Ba2Si5N8 (Pmn2_1) was studied in r2SCAN, where its elastic shear modulus equals 109 GPa and its Young's modulus (Y) equals 270 GPa.
Within r2SCAN, V2CrAl (F-43m) is found to have an elastic shear modulus of 84 GPa and a Young's modulus (Y) of 203 GPa.
Within r2SCAN, Mn2Sn (P6_3/mmc) is found to have an elastic shear modulus of 30 GPa and a Young's modulus (Y) of 78 GPa.
Within r2SCAN, Ni11Sb (P-3m1) is found to have an elastic shear modulus of 87 GPa and a Young's modulus (Y) of 227 GPa.
Within r2SCAN, magnesium germanium phosphide (I-42d) is found to have an elastic shear modulus of 35 GPa and a Young's modulus (Y) of 90 GPa.
Within r2SCAN, Mg3Fe3SnGe2 (Pmmn) is found to have an elastic shear modulus of 39 GPa and a Young's modulus (Y) of 101 GPa.
Nb12Mn3Fe (Fm-3) was studied in r2SCAN, where its elastic shear modulus equals 79 GPa and its Young's modulus (Y) equals 203 GPa.
Within r²SCAN+D4, I-copper tungsten sulfide is found to have an elastic shear modulus of 20 GPa and a Young's modulus (Y) of 50 GPa.
Within r²SCAN+rVV10, indium monoselenide (I4/mcm) is found to have an elastic shear modulus of 21 GPa and a Young's modulus (Y) of 51 GPa.
barium titanium sulfide (Pna2_1) was studied in r²SCAN+rVV10, where its elastic shear modulus equals 30 GPa and its Young's modulus (Y) equals 76 GPa.
CaSnGe6Se8 (Immm) was studied in r2SCAN, where its elastic shear modulus equals 41 GPa and its Young's modulus (Y) equals 99 GPa.
Within r2SCAN, V7Mn8Ge (Pm-3m) is found to have an elastic shear modulus of 79 GPa and a Young's modulus (Y) of 185 GPa.